Simulation summary

Crystal & Symmetry & Method & Remark & Formation enthalpy [eV/atom] \\
\hline
TiRu2GeO8 & Immm & r2SCAN & doubtful: it includes the strain energy of another functional's geometry & -1.83 \\
PtCuSn$_2$ & P$\bar{3}$m1 & MACE-MPA-0 (machine-learned potential) & - & -0.33 \\
Ta3Nb3C2N & P3 & r2SCAN & - & -0.80 \\
Na$_2$PtH$_4$ & I4/mmm & SevenNet-0 (machine-learned potential) & - & -0.40 \\